the reaction chd* → cyclo[CH2CHCHCHCHCH]* + H* on Rh(111) precovered with 1.3 hfac per nm², 1.57 nm² cell, chd: 1,3-cyclohexadiene, hfac: hexafluoroacetylacetonate
functional: r²SCAN+rVV10//rev-vdW-DF2
remark: the same calculation in rev-vdW-DF2 missed its lab check on clean surfaces' barriers; any barrier to entering the layer is left out; the slab's lower magnetic state isn't used
transition-state energy relative to the gas-phase reactant: -2.81 eV

α-quartz SiO2 (P3221), Ge on Si's site next to interstitial Na, net spin 0 μB at charge +1 and 1 μB at charge 0, in a metastable form at charge 0
functional: HISS
remark: one charge is never the lowest (negative U); such values missed their lab check
structural relaxation energy of the q = +1 state from the atomic positions of the q = 0 state: 2.80 eV
HR factor, q = +1, starting at the q = 0 geometry: 96
ħΩ (charge +1, +1/0 configuration coordinate): 27 meV
ħΩ (charge 0, +1/0 configuration coordinate): 30 meV
emission bandwidth at 0 K for hole capture by a center of charge 0: 0.74 eV

a free-standing (011) film of 8 cation layers cut from polar orthorhombic (Pca21) Hf0.5Zr0.5O2, polar axis c, Hf and Zr in alternate planes, at -3% biaxial strain, bare
functional: r²SCAN on r²SCAN+rVV10 geometries
remark: not checked against measurements; includes the effect of the field from its faces' net charge; it may have no barrier to the lower form; only metastable
(E_slab − N·E_bulk)/(2A), with E_bulk at the same strain as the slab: 2.087 J m⁻²
energy relative to the unstrained bulk monoclinic (P21/c) phase: 716.0 meV per cation

Ru/o-ZrO2/Ru stack in short circuit ((111)-oriented Pca2_1 film, (0001)-oriented metal), 6 cation planes thick, hcp Ru strained to fit the film, abrupt single-domain model, polarization counted from cubic fluorite, with 1/2 O added and 1/2 H added for each outermost cation at its top interface, polarized toward the top interface, at the interface that the polarization points toward
functional: r²SCAN+rVV10
remark: not checked against measurements; the film reconstructed here
maximum height of the film's O atoms above its outermost cation plane: 1.72 Å

ZnInGaO4 (R3m), substitutional cobalt impurity at the zinc site (Co_Zn), ordered model, charge +1, 4 unpaired electrons
functional: hybrid DFT (HSE06)
remark: its small supercell probably lowers the symmetry
smallest eigenvalue of the on-site force-constant matrix of Co: 12.7 eV/Å²
on-site IFC of Co (intermediate axis): 13.7 eV/Å²
on-site spring constant k_max of cobalt in the direction of greatest stiffness: 22.0 eV/Å²

ZnF2(110), reaction Zn(N2H4)* + 2 F* → Zn vacancy + ZnF2(N2H4)(g) at a top Zn atom (originally bonded to 5 F), 1.65 nm² cell
functional: RPBE//r²SCAN+rVV10
remark: not checked against measurements
energy change on desorption of the etch product: 2.34 eV

hexagonal La2O3, nitrogen-silicon pair (N_O–Si_La), charge +3, spin 1/2, on the O site with 4 La at a mean 2.39 Å, about C1 symmetry, nucleus: La with 7 O at 2.33 to 2.80 Å and 1 N at 3.01 Å, 3.01 Å from the atom with the most spin
functional: PBEsol on HSE06 geometries
Voronoi spin population of the atom: 0.005 electrons

hydroxylated α-Al2O3(0001) surface with 15.3 bridging OH groups per nm², band of the bend of OH bonded to three Al (the higher in wavenumber of 2 such; one mode per cell) at the reacting site after the step O-SiMe3* + Al2Me6 → O-Al2Me5* + SiMe4 (earlier: SiMe3(NMe2) binds at O-H and loses NMe2 as HNMe2), 1.4 nm² cell
functional: DFT-PBEsol
remark: not checked against measurements; the product may have lower forms; rough, from few k-points
I_IR per cell (in-plane, x + y): 92 km/mol

CHF3 on the bare GaN(10-10) surface, coverage 1.01 per nm², intact
functional: r²SCAN+rVV10
surface distortion energy: 0.03 eV
adsorbate preparation energy: 0.03 eV
adsorbate-surface interaction energy relative to the deformed fragments: -0.65 eV
E_ads,nl (nonlocal dispersion part of the adsorption energy): -0.21 eV
zero-point energy change upon adsorption (ΔZPE): 0.02 eV
largest harmonic wavenumber of the adsorbed species: 3127 cm^-1

a Ga dangling bond (backed by three As) with Si in place of the Ga near the interface of Al2O3 on In0.5Ga0.5As(110), 1.1 Å into the In0.5Ga0.5As from interface 1, the upper (110) face of In0.5Ga0.5As against Al2O3
functional: hybrid DFT (HSE06)
remark: one site in one model; this method missed its lab check
thermodynamic charge-state transition energy (+1/0) from the valence band top of In0.5Ga0.5As: 0.28 eV

LaAlO3 in the amorphous state, reaction Al-O + H2O → Al-OH + H-O of one molecule with one Al-O bond, at one 1.75 Å bond picked as typical, with the attacked Al bonded to 4 O, and the leaving O to 2 Al and 2 La at angles of 85°, 121° and 126° to the bond
functional: transition-state theory on r²SCAN+rVV10
remark: not checked against measurements; a learned potential made the glass; other bonds change too; the search is unsure in glasses with a metal; includes the molecule's move from another atom, where it may react more easily; no tunnelling or back reaction
decadic logarithm of the rate coefficient in s⁻¹ for a molecule in the site neighbouring the bond at 400 °C: 8.4
decadic logarithm of the rate coefficient in s⁻¹ for a molecule in the site neighbouring the bond at 900 °C: 10.6

N/Cu(110) at a coverage of 2.8 atoms/nm², recoil ejection of N from the surface, kick along the outward normal to the N atom, which has 4 N-Cu bonds to the surface and lies 0.02 Å below the highest atom, 0.72 nm² cell at 0 K, one trajectory after a recoil of 5.247 eV
functional: r²SCAN molecular dynamics
potential energy gained by the system at time 6.47 fs: 0.65 eV
potential energy gained by the system at time 13.75 fs: 1.99 eV
potential energy gained by the system at time 21.32 fs: 3.22 eV
potential energy gained by the system at time 34.54 fs: 4.04 eV
potential energy gained by the system at time 51.32 fs: 4.44 eV
potential energy gained by the system at time 76.58 fs: 4.87 eV

a shorted capacitor of polar (Pca21) ZrO2 (001) between Rh(111) electrodes, 8 cation planes thick, fcc Rh strained to fit the film, abrupt single-domain model, polarization counted from cubic fluorite
functional: RPBE on r²SCAN+rVV10 geometries
remark: the same calculation in r2SCAN+rVV10 missed its lab check; includes any change in the interface's bonding
electron barrier change ΔΦ_n upon polarization switching (away from the electrode minus toward it): -0.66 eV

a rearranged form of fluorinated monoclinic HfO2(-111), with F, after adsorbing 6.1 HF per nm², 1.31 nm² cell
functional: r²SCAN+rVV10
remark: a rebuilt layer, which a real surface needn't reach; from a provisional projection
mean H-O ICOHP for added H bonded to 1 O: -8.61 eV
ICOBI-derived mean bond order of H–O bonds formed by added H having 1 O in the first coordination shell: 0.67

amorphous InGaZnO_x (In/Ga/Zn molar ratio 4/1/1), O atom (bonded to 2 In and 2 Zn; to 2 In and 1 Zn without the defect; 2.90 Å from the defect) at an O vacancy holding two H (charge +2; as one H on metal and a hydroxyl; the missing O was bonded to 3 In and 1 Zn; nearest metals In at 2.1 Å, In at 2.3 Å, Zn at 2.3 Å, In at 2.6 Å and Ga at 3.3 Å)
functional: DFT (r2SCAN)
remark: not checked against measurements; a learned potential made the glass; without the cell's charged background, about 0.2 eV higher per unit of positive charge; with the core hole its sign may differ
O 1s binding energy shift without final-state effects, relative to the O average in the defect-free film: 0.08 eV
initial-state O 1s core-level binding energy shift relative to the same atom in the defect-free structure: 0.84 eV

reaction Co(acac)2(g) + 2/3 Si3H8(g) → CoSi2(s) + 6/5 CH2CCCCH2(g) + 4 CO(g) + 109/15 H2(g), acac: acetylacetonate
functional: ωB97M(2) with measured sublimation enthalpies and rev-vdW-DF2's formation energy of the solid
remark: the same calculation in ωB97M-V missed its lab check
reaction enthalpy at 298 K: 7.24 eV